PET-OMAD-S (machine-learned potential) gives ordered Ti2TaMo0.5W0.5Al8 [Pm] (remark: doubtful: the cells may differ in a second way, such as a distortion that only some of them made, so their differences needn't come from the stated change) a ΔE_mix vs. Amm2 Ti2TaMoAl8 and Amm2 Ti2TaWAl8 of -1.822 meV atom⁻¹.